Within PBE, intermetallic InGa4Bi5 [R3m] is found to have a density of states within about 0.2 eV of the Fermi level of 0.132 states/eV per atom. A two-dimensional crystal of HfZrSe2Te2 was studied in WC (remark: doubtful), where its density of states within about 0.2 eV of the Fermi level equals 0.187 states/eV per atom. CoNiSi4 [R-3m] (+1.5% uniaxial strain along [0001]) was studied in LDA, where its density of states within about 0.2 eV of the Fermi level equals 0.208 states/eV per atom. Within PBEsol+U, intermetallic ScAg [Pm-3m] (keeping the LaAg lattice) is found to have a density of states within about 0.2 eV of the Fermi level of 1.129 states/eV per atom. Within PBEsol, vanadium sesquioxide (V2O3) [R-3m] is found to have a density of states within about 0.2 eV of the Fermi level of 0.417 states/eV per atom, a shear modulus (Hill average) of 24.51 GPa, a Young's modulus (Hill average) of 66.95 GPa, an elastic constant C11 of 249.0 GPa, an elastic constant C12 of 196.2 GPa and an elastic constant C13 of 52.86 GPa. As measured, V2O3 (α-Al2O3 type (trigonal), R-3c) has a shear modulus of 80.18 GPa (single crystal, 273 K, Hill average, ultrasonic pulse). Within TPSS, gold germanide (Au3Ge) [Fm-3m] (keeping the Au3Cd lattice) is found to have a density of states within about 0.2 eV of the Fermi level of 0.207 states/eV per atom and a mean Fermi velocity of 10.99 10⁵ m/s. Within GFN1-xTB (tight binding), a two-dimensional crystal of niobium tin molybdenum sulfide (Nb2SnMoS8) (uniaxial ε = +1.6% along the shortest lattice translation) is found to have a density of states within about 0.2 eV of the Fermi level of 0.601 states/eV per atom, an energy relative to the unstrained cell of 1.247 meV/atom and a uniaxial stress, positive in tension of 0.835 N/m. iron nickel boride (Fe3NiB2) [Fmm2] was studied in revTPSS, where its density of states within about 0.2 eV of the Fermi level equals 0.581 states/eV per atom, its spin polarisation near the Fermi level equals -13.24 % and its largest spin moment on one atom equals 2.137 μB.